Calculated properties

Within r2SCAN+SOC, Fe3GeMo2 [R-3m] is found to have a magnetocrystalline anisotropy constant of -2.91 MJ/m³, a magnetocrystalline anisotropy (MCA) of -0.48 meV per magnetic atom and a spin magnetization of 1.14 T.
Within DFT (r2SCAN), AgO4W [P2/c] is found to have an average spin moment per Ag atom including induced moments of 0.90 μ_B.
Within r2SCAN+rVV10, As2CaIn2 [P6_3/mmc] is found to have an electron density-of-states effective mass of 0.077 m0, an effective density of states in the conduction band at 300 K of 5.4e+17 cm⁻³, an energy separation to the next conduction band of 0.95 eV, a hole effective mass mh* of 0.14 m0, a mh* (DOS) of 0.29 m0 and an effective density of states in the valence band at 300 K of 3.9e+18 cm⁻³.
Br4CeCl2K2 [C2/m] was studied in r2SCAN+rVV10 shifted to the HSE06 gap, where its refractive index n at 26° from [100] (λ = 589 nm) equals 1.88, its index of refraction at 589 nm for light polarized 10° from the c-axis equals 1.97 and its RI at 589 nm (along b) equals 1.98.
Within DFT (r2SCAN), CuMnScSe3 [P2_1/m] is found to have a mean Bader charge on copper atoms of 0.25 e, a mean Bader charge on manganese atoms of 1.21 e, a mean Bader charge on scandium atoms of 1.77 e and a mean Bader charge on selenium atoms of -1.08 e.
Within r2SCAN+rVV10, Sr4Ca2Bi5 [Ibam] is found to have a NN Sr–Bi separation of 3.21 Å and a NN Ca–Bi separation of 3.23 Å.
Within DFT (r2SCAN), Ag5In4 [P-1] is found to have a density ρ of 9.19 g/cm3.
CaO8PaV2 [I-4m2] was studied in DFT (r2SCAN), where its magnitude of ms(Pa) with SOC equals 0.21 μ_B and its spin contribution to the total magnetic moment with SOC equals 0.95 μB per formula unit.
C10H8Cl2CuN2 [P-1] was studied in r2SCAN+rVV10, where its C11 equals 18.9 GPa, its C12 equals 7.9 GPa, its C13 equals 11.7 GPa, its C22 equals 57.7 GPa, its C23 equals 7.3 GPa and its C33 equals 30.2 GPa.
InPd6Y12 [Im-3] was studied in DFT (r2SCAN), where its C11 equals 103 GPa, its C12 equals 42.4 GPa and its C44 equals 21.4 GPa.
Within r2SCAN+U, Li2O4TiV [P2/m] is found to have a formation energy per atom of -2.7 eV atom⁻¹.
BiHgSb [I4mm] was studied in r2SCAN+rVV10, where its interband part of Im ε(ω) at a photon energy of 0.5 eV equals 61, its interband part of Im ε(ω) at a photon energy of 0.75 eV equals 20, its interband part of Im ε(ω) at a photon energy of 1 eV equals 9.9, its interband part of Im ε(ω) at a photon energy of 1.25 eV equals 16, its interband part of Im ε(ω) at a photon energy of 1.5 eV equals 16 and its interband part of Im ε(ω) at a photon energy of 2 eV equals 24.
Ge4NiPt3 [Pm] was studied in DFT (r2SCAN), where its DOS at the Fermi level equals 0.29 per eV per atom.
Mn2Ti3W(PO4)6 [R3] was studied in hybrid DFT (HSE06), where its calculated min. direct gap equals 1.08 eV.
K2OSb2Sc2 [I4/mmm] was studied in r2SCAN+rVV10, where its orbital-resolved DOS at EF for Sc 3d (eV⁻¹ per Sc atom) equals 0.025, its orbital-resolved DOS at EF for Sb 5s (eV⁻¹ per Sb atom) equals 0.00, its orbital-resolved DOS at EF for Sb 5p (eV⁻¹ per Sb atom) equals 0.028 and its orbital-resolved DOS at EF for O 2p (eV⁻¹ per O atom) equals 0.003.
Within DFT (r2SCAN), FeGeNb [P4/nmm] is found to have a real part of the relative permittivity at 633 nm of 2.4 and an imaginary permittivity ε″ at 633 nm of 23.
Within r2SCAN+rVV10, Li2PaI8 [C2/m] is found to have a ħω_p of 1.93 eV, a Fermi velocity vF (rms) of 5.77 ×10⁵ m/s, a ρλ of 130 ×10⁻¹⁶ Ω m², a lowest Drude plasma frequency of 0.08 eV, a largest intraband plasma frequency of 3.34 eV and a resistivity scaling figure of merit ρλ for the best axis of 43.7 ×10⁻¹⁶ Ω m².
Within DFT (r2SCAN), Ta2WGe6 [C222] is found to have a C11 of 309 GPa, a C12 of 80.1 GPa, a C13 of 88.0 GPa, a C22 of 296 GPa, a C23 of 97.2 GPa and a C33 of 425 GPa.
K2Pt(H2O2)(CN)4 [C2/c] was studied in DFT (r2SCAN), where its magnitude of CQ(O) equals 17.3 MHz, its highest ν_NQR(O) equals 4.77 MHz, its EFG tensor eigenvalue Vzz for H equals 3.06 ×10²¹ V/m², its electric field gradient asymmetry η at the hydrogen nucleus equals 0.23, its magnitude of CQ(H) equals 0.211 MHz and its highest ν_NQR(H) equals 0.171 MHz.
Within hybrid DFT (HSE06), Ba2CaO8P2 [C2/m] is found to have a calculated min. direct gap of 5.66 eV and a bandgap calculated with spin–orbit coupling (SOC) of 5.55 eV.
When PbSe (Fm-3m) is measured, the formation enthalpy is -23.9 kcal/mol (298 K). Within r2SCAN+rVV10, rock-salt PbSe [Fm-3m] is found to have a formation energy per atom of -0.7 eV atom⁻¹.
ClK2LiO [P4/mmm] was studied in DFT (r2SCAN), where its NN Li–O separation equals 1.83 Å, its NN K–O separation equals 2.69 Å and its NN K–Cl separation equals 3.25 Å.
Br6Cs3V [R-3c] was studied in r2SCAN+U+rVV10, where its B/G equals 2.20, its speed of longitudinal sound waves equals 2.18 km s⁻¹, its vt equals 1.16 km s⁻¹, its mean sound velocity vm equals 1.29 km s⁻¹, its Debye temperature TD equals 112 K and its κL,min equals 0.21 W/mK.
B6O18SnSr7 [R-3] was studied in r2SCAN shifted to the HSE06 gap, where its n(0) equals 1.70, its electronic contribution to the dielectric constant equals 2.88, its optical constant n at 589 nm equals 1.71, its birefringence in the long-wavelength limit equals 0.002, its 589 nm birefringence equals 0.002 and its constringence equals 62.
Within DFT (r2SCAN), Ga5HfRu [P4/mmm] is found to have an orbital-resolved DOS at EF for Hf 5d (eV⁻¹ per Hf atom) of 0.49, an orbital-resolved DOS at EF for Ru 4d (eV⁻¹ per Ru atom) of 0.64, an orbital-resolved DOS at EF for Ga 4s (eV⁻¹ per Ga atom) of 0.044 and an orbital-resolved DOS at EF for Ga 4p (eV⁻¹ per Ga atom) of 0.21.
Within r2SCAN+rVV10, MgSe4Sn2 [C2] is found to have a mh* along b of 0.39 m0, an a-axis hole mass mh,a of 0.65 m0 and an out-of-plane hole effective mass (⊥ ab) of 3.5 m0.
K6Br5F [C2/m] was studied in r2SCAN+rVV10, where its 3p orbital population per K atom (occupied states) equals 6.0, its mean energy of the filled potassium 3p states measured from the valence band edge equals -11.54 eV, its 4p orbital population per Br atom (occupied states) equals 5.8, its mean energy of the filled bromine 4p states measured from the valence band edge equals -0.61 eV, its 2p orbital population per F atom (occupied states) equals 5.8 and its mean energy of the filled fluorine 2p states measured from the valence band edge equals -1.46 eV.
Within DFT (r2SCAN), Pa3SiN6 [Cmc21] is found to have a magnetic moment of 0.1 μB per atom.
Within DFT (r2SCAN), NaGdP4O12 [P21/c] is found to have an electron density-of-states effective mass of 47 m0, an effective density of states in the conduction band at 300 K of 8e+21 cm⁻³, an energy offset of the next same-spin conduction band of 0.00 eV, an energy separation to the opposite-spin conduction band minimum of 1.26 eV, a hole effective mass mh* of 8.8 m0 and a mh* (DOS) of 10 m0.
MgInCl3 [Pnma] was studied in r2SCAN+rVV10, where its formation energy per atom equals -1.7 eV atom⁻¹.
Within hybrid DFT (HSE06), C4Ca3Ru [C2/m] is found to have a calculated band gap Eg of 0.0 eV.
Within DFT (r2SCAN), Ca2LaNaO4 [P2/m] is found to have a volume of 15 Å³ per atom.